First-principles data

Crystal; Symmetry; System; Theory; Result
trigonal Cd15 In3 N19 Zr36; P3m1; -; DFT-r2SCAN; "energy above the convex hull of competing phases 40 meV per atom; total density of states (TDOS) at E_F 0.38 per eV per atom"
orthorhombic B2 N4 Sr3; Cmmm; -; DFT-r2SCAN; "rigidity modulus 35 GPa; E-modulus 90 GPa"
monoclinic Ca1 Mg1 O6 Ta1 Y1; Pc; -; r²SCAN, of the electrons alone, at long wavelengths; "linear birefringence 0.040; refractive index n 2.000"
SrCaBiTaO6; R3; (01-12) surface; DFT-r2SCAN; surface energy per unit area 0.77 J m⁻²